Calculated properties

1. Cu2LaAs2O4Te2 [C2/m]: r2SCAN meta-GGA calculated band gap 0.00 eV